Simulation summary

At the r²SCAN+rVV10 level, RbInSb [P-3m1] shows a net magnetic moment μ of 0.0 Bohr magnetons per atom.

According to revTPSS, YTiNi [P4/nmm] has a net magnetic moment μ of 0.0 Bohr magnetons per atom.

At the r²SCAN+rVV10 level, CuTaF6 (copper tantalum fluoride) [R-3, no. 148] shows a net magnetic moment μ of 0.0 Bohr magnetons per atom.

According to r²SCAN+rVV10, hexagonal FeInO3 [P63/mmc, no. 194] has a net magnetic moment μ of 0.0 Bohr magnetons per atom.